When Tl2S [P31m] is calculated with r2SCAN+rVV10, the exfoliation energy is 23.2 meV/Å², the exfoliation energy is 111 meV/atom and the layer step in vacuum level is 0.01 eV. When SnNi5Te2 [I4/mmm] is calculated with r2SCAN+rVV10, the exfoliation energy is 29.7 meV/Å², the exfoliation energy is 52 meV/atom, the layer states at Fermi level is 0.52 per eV per atom, the layer work function is 4.34 eV and the layer thickness between outermost nuclei is 6.89 Å. We ran r2SCAN+U+rVV10 on CrAgBr4 [P2/m] and found that its exfoliation energy is 14.2 meV/Å², its exfoliation energy is 62 meV/atom, its exfoliation energy from a better stacking is 14.7 meV/Å² and its layer ionisation energy is 5.96 eV. When IrSnSe4 [C2/m] is calculated with r2SCAN+rVV10, the exfoliation energy is 25.8 meV/Å², the exfoliation energy is 106 meV/atom, the exfoliation energy from a better stacking is 31.9 meV/Å², the layer states at Fermi level is 0.63 per eV per atom and the layer work function is 5.97 eV. We ran r2SCAN+U+rVV10 on TiCl3 [C2/m] and found that its exfoliation energy is 11.5 meV/Å², its exfoliation energy is 47 meV/atom, its exfoliation energy from a better stacking is 11.9 meV/Å² and its layer ionisation energy is 6.64 eV. We ran r2SCAN+rVV10 on C7H5CaNO5 [P2_1/c] and found that its exfoliation energy is 24.7 meV/Å², its exfoliation energy is 25 meV/atom, its exfoliation energy without relaxing the layer is 33.9 meV/Å², its layer ionisation energy is 7.11 eV and its layer electron affinity is 3.36 eV. When YCBr [C2/m] is calculated with r2SCAN+rVV10, the exfoliation energy is 14.1 meV/Å², the exfoliation energy is 31 meV/atom, the layer states at Fermi level is 0.25 per eV per atom, the layer work function is 4.52 eV and the layer thickness between outermost nuclei is 6.66 Å. We ran r2SCAN+rVV10 on Ta4Co3Se12 [P-1] and found that its exfoliation energy is 21.7 meV/Å², its exfoliation energy is 70 meV/atom and its layer ionisation energy is 5.54 eV. When GeSb2Te4 [R3m] is calculated with r2SCAN+rVV10, the exfoliation energy is 21.0 meV/Å², the exfoliation energy is 47 meV/atom, the layer step in vacuum level is 0.54 eV and the layer thickness between outermost nuclei is 11.07 Å. We ran r2SCAN+rVV10 on RuSrGe [P4/nmm] and found that its exfoliation energy is 45.5 meV/Å², its exfoliation energy is 145 meV/atom, its layer states at Fermi level is 0.22 per eV per atom, its layer band overlap is 0.19 eV and its layer work function is 2.49 eV. We ran r2SCAN+rVV10 on VRhTe4 [P2/m] and found that its exfoliation energy is 26.2 meV/Å², its exfoliation energy is 111 meV/atom, its exfoliation energy without relaxing the layer is 35.5 meV/Å², its exfoliation energy from a better stacking is 26.8 meV/Å² and its layer states at Fermi level is 0.49 per eV per atom. We ran r2SCAN+rVV10 on BiRuV [P4/nmm] and found that its exfoliation energy is 34.8 meV/Å², its exfoliation energy is 55 meV/atom, its layer states at Fermi level is 0.59 per eV per atom, its layer work function is 3.53 eV and its layer thickness between outermost nuclei is 8.10 Å. When SrTeO3·H2O [P2_1/c] is calculated with r2SCAN+rVV10, the exfoliation energy is 26.3 meV/Å², the exfoliation energy is 49 meV/atom, the exfoliation energy without relaxing the layer is 40.9 meV/Å² and the layer ionisation energy is 6.48 eV. When TiTeS [R-3m] is calculated with r2SCAN+rVV10, the exfoliation energy is 19.4 meV/Å², the exfoliation energy is 72 meV/atom, the layer states at Fermi level is 0.31 per eV per atom, the layer step in vacuum level is 0.33 eV and the layer thickness between outermost nuclei is 3.07 Å. When GaBiSe [P3m1] is calculated with r2SCAN+rVV10, the exfoliation energy is 21.2 meV/Å², the exfoliation energy is 80 meV/atom, the layer states at Fermi level is 0.15 per eV per atom, the layer step in vacuum level is 0.92 eV and the layer thickness between outermost nuclei is 3.93 Å. We ran r2SCAN+rVV10 on UBrClF [R3m] and found that its exfoliation energy is 12.0 meV/Å², its exfoliation energy is 45 meV/atom and its layer step in vacuum level is 0.16 eV.